r2SCAN run on amorphous InGaZnO4 of low density (5.24 g/cm³), O atom (bonded to 1 In, 1 Ga and 1 Zn at 1.83 to 2.06 Å), defect-free, quenched sample 6 (remark: such values missed their lab check; a learned potential made the glass) finished: NQCC C_Q for ¹⁷O = 5.10 MHz, asymmetry parameter η of the electric field gradient tensor = 0.52
r2SCAN run on a-InGaZnO (In:Ga:Zn = 1:1:2), O atom (bonded to 1 In and 2 Zn; 2.71 Å from the defect) at an O vacancy holding two H (charge +2; as one H on metal and a hydroxyl; the missing O was bonded to 2 In and 2 Zn; nearest metals Zn at 1.8 Å, In at 2.1 Å, In at 2.4 Å, Zn at 3.0 Å and Ga at 3.4 Å) (remark: such values missed their lab check; a learned potential made the glass) finished: NQCC C_Q for ¹⁷O = 4.63 MHz, asymmetry parameter η of the electric field gradient tensor = 0.17
r2SCAN run on amorphous In-Ga oxide (In:Ga = 3:1), O atom (bonded to 3 In and 1 Ga; 2.98 Å from the defect) at an O vacancy (charge +2; the missing O was bonded to 1 In and 2 Ga; nearest metals Ga at 2.0 Å, Ga at 2.1 Å, In at 2.2 Å, Ga at 3.2 Å and In at 3.2 Å) (remark: such values missed their lab check; a learned potential made the glass) finished: NQCC C_Q for ¹⁷O = 2.63 MHz, asymmetry parameter η of the electric field gradient tensor = 0.88
LAK on r2SCAN geometries run on a-InGaZnO (In:Ga:Zn = 1:3:2), O atom (bonded to 1 In, 1 Ga and 1 Zn at 1.85 to 2.05 Å), defect-free, melt-quenched sample 4 (remark: such values missed their lab check; a learned potential made the glass) finished: NQCC C_Q for ¹⁷O = 5.37 MHz
HSE06 on r2SCAN geometries run on amorphous In-Ga-Zn oxide (In:Ga:Zn = 2:2:1), O atom (bonded to 1 In, 1 Ga and 1 Zn; to 2 In, 1 Ga and 1 Zn without the defect; 2.92 Å from the defect) at interstitial H (charge -1; as a hydroxyl; nearest metals Zn at 2.3 Å, Ga at 2.4 Å, Ga at 2.4 Å, In at 2.8 Å and In at 2.9 Å) (remark: such values missed their lab check; a learned potential made the glass; it may ionize in a larger cell; metals trap two of the electrons, and in HSE06 such forms are almost never as stable as charge +1) finished: NQCC C_Q for ¹⁷O = 5.23 MHz
HSE06 on r2SCAN geometries run on amorphous In-Ga-Zn oxide (In:Ga:Zn = 4:2:3), O atom (bonded to 2 In and 2 Zn at 1.91 to 2.26 Å), defect-free, quenched sample 5 (remark: such values missed their lab check; a learned potential made the glass) finished: NQCC C_Q for ¹⁷O = 2.09 MHz